We ran SevenNet-0+D3(BJ) (machine-learned potential) on AlAgSe₂O₈ [C2/m, No. 12] and found that its G_H is 28.71 GPa, its E_VRH is 72.61 GPa, its Hill-averaged Poisson ratio is 0.265, its polycrystalline P-wave velocity is 4.470 km/s, its v_t (polycrystal) is 2.528 km/s and its elastic Debye temperature θ_D is 356.3 K. We ran HSE06+D3(BJ) on TaSnSTe₃ [P3m1, No. 156] and found that its theoretical band gap is 0.0 eV. When Hf6ScGaN [P3m1] is calculated with r2SCAN-L, the N(E) within ~0.2 eV of E_F is 0.882 states/eV per atom. We ran r2SCAN meta-GGA on AlInO₃ [R3c, No. 161] ((0001)-plane biaxial strain: -1.5%) and found that its theoretical lowest direct band-gap energy E_dir is 3.272 eV. We ran r2SCAN meta-GGA on Ru₂SrO₆ [P3̄1m, No. 162] ((112̄0)-plane biaxial strain: +1.5%) and found that its energy difference ΔE with respect to the unstrained lattice is 2.009 meV per atom and its ⟨σ_∥⟩ (tension positive) is 1.776 GPa. When InPd₄Mn₂Sb [R3̄m, No. 166] is calculated with GGA-PBEsol, the N(E) within ~0.2 eV of E_F is 0.477 states/eV per atom, the spin polarization ratio near the Fermi energy is -22.46 % and the maximum site-projected spin moment is 3.976 μB. We ran r2SCAN meta-GGA on CsCl-type InP and found that its N(E) within ~0.2 eV of E_F is 0.553 states/eV per atom and its average Fermi velocity is 9.570 10⁵ m/s. We ran v2-sregTM on In₃Sc₄Se [Cmmm, No. 65] and found that its theoretical band gap is 0.0 eV. We ran evGW@r2SCAN on AgCuAsO₃ [Pc, No. 7] and found that its theoretical lowest direct band-gap energy E_dir is 2.220 eV. We ran r2SCAN+D3(BJ) on TaSnTiS₆ [P3m1, No. 156] (with the lattice vectors of TiSnTaSe₆) and found that its N(E) within ~0.2 eV of E_F is 0.413 states/eV per atom. We ran r2SCAN meta-GGA on GaNiSi₂O₆ [R3, No. 146] (R3 site ordering, fraction of unlike pairs = 23%) and found that its enthalpy of formation is -2.1 eV per atom. We ran rVV10 on SiCl₂F₃At [Cmce, No. 64] (P = 0.5 GPa) and found that its m_e* is 1.05 mₑ. We ran HSEsol+SOC on TaCr3Al2C2 [P3m1] and found that its V/N is 11 Å^3/atom. When Fe₂Nb₂Sc₂SiGe₃ [Cm, No. 8] ((100)-plane biaxial strain: -1.5%) is calculated with HSE06 hybrid DFT, the theoretical band gap is 0.0 eV. When Sc₄PSe₃ [I4/mmm, No. 139] is calculated with GGA-PBEsol, the enthalpy of formation is -1.7 eV per atom. When Cu3Au-type InNi₃ ([110], [001] shear strain component = +1.8%) is calculated with HISS, the N(E) within ~0.2 eV of E_F is 0.204 states/eV per atom, the spin polarization ratio near the Fermi energy is 13.51 % and the maximum site-projected spin moment is 0.854 μB.